Simulation summary

r2SCAN gives CaCuBi(001) in P4/nmm (13.8 Å slab) a calculated band gap of 0.00 eV. HSE06 gives HfNi2Te3(110) in C2/m (11.2 Å slab) a density of states within about 0.2 eV of the Fermi level of 0.256 states/eV per atom. HSE06 gives TiVO4 in Pmc21 (remark: doubtful) a calculated widest gap near the Fermi level of 2.195 eV. PBEsol gives GdCuCd in P31m a lattice constant a of 7.345 Å and a lattice constant c of 3.932 Å. HSE06 predicts that Ga-site Si (Si_Ga) (site 1 of 3) in Sc2In3Ga3N8 in P3m1 (1 out of 12) has a calculated gap between filled and empty levels of 0.000 eV. HSE12+SOC gives Al2AsBi(110) in I-42d (4.3 Å slab) a calculated band gap of 2.16 eV. TASK gives La2Pd2O5(101) in P42/m (8.5 Å slab) an ionization potential of 4.17 eV. r2SCAN+D3(BJ) gives V2TaMoS8 in Imm2 a spin polarisation near the Fermi level of -9.15 % and a largest spin moment on one atom of 1.041 μB. N12-SX predicts that CaAg2S2 in P-3m1 has a calculated smallest direct gap of 1.872 eV. r2SCAN+SOC predicts that TiPd2 in I4/mmm has a density of states within about 0.4 eV of the Fermi level of 0.591 states/eV per atom. PBEsol gives a (001) surface slab of MoIrAl (~11 Å thick ({10-10} of the parent hexagonal lattice), outermost Al replaced by Ge) a density of states within about 0.2 eV of the Fermi level of 0.502 states/eV per atom. SOGGA11 predicts that Ca2MnPd9 in P4/mmm has a density of states within about 0.4 eV of the Fermi level of 0.849 states/eV per atom, a spin polarisation near the Fermi level of -0.05 % and a largest spin moment on one atom of 3.845 μB. r2SCAN predicts that Ni-site Fe (Fe_Ni) in Pd2Ni2GeSi in P4mm (1 out of 8) has a substitution energy of 1.33 eV. MS1 predicts that Ba4SrPbCa2Se6S2 in P1 (remark: doubtful: it includes the strain energy of another functional's geometry) has an energy of formation of -1.98 eV per atom. PBEsol gives Ti-site Mo (Mo_Ti) in Ti2Co3Al in Cmmm (1 out of 8) a density of states within about 0.4 eV of the Fermi level of 0.783 states/eV per atom, a spin polarisation near the Fermi level of 19.90 %, a net spin moment of the cell of 9.373 μB and a largest spin moment on one atom of 0.955 μB. LDA predicts that S-site P (P_S) (site 5 of 5) in Cd3Zn2S5 in R3m (5% P doping) (remark: doubtful) has a net spin moment of the cell of 0.114 μB and a largest spin moment on one atom of 0.039 μB. HISS predicts that TiPt5(100) in Cmmm (5.8 Å slab) has a density of states within about 0.2 eV of the Fermi level of 0.402 states/eV per atom. r2SCAN gives a neutral Pd-on-Ge antisite in Ca2Pd6Ge3 in P31m (33-atom cell) a mean outward shift of the defect site's first shell of neighbours of 0.112 Å and a largest shift of a host atom of 0.605 Å. r2SCAN gives In-site Ag (Ag_In) (site 1 of 2) in bixbyite indium sesquioxide (1 out of 16) a substitution energy of 5.16 eV. r2SCAN predicts that La2PtSn2(010) in C2/m (9.3 Å slab) has a work function of 3.48 eV. PBEsol predicts that the (100) surface of AlAsO4 in Cmmm (15.0 Å film) has a work function of 7.66 eV. rMS-RPBEl gives Sn-site In (In_Sn) in Zr5ZnSn3 in P63/mcm (1 out of 12) (remark: doubtful: it includes the strain energy of another functional's geometry) a substitution energy of 0.88 eV. r2SCAN gives Y2Au(001) in Pnma (13.3 Å slab) a density of states within about 0.2 eV of the Fermi level of 0.954 states/eV per atom. optB88-vdW predicts that AuCuIn(100) in I4mm (8.5 Å slab) (remark: doubtful) has a density of states within about 0.2 eV of the Fermi level of 0.381 states/eV per atom.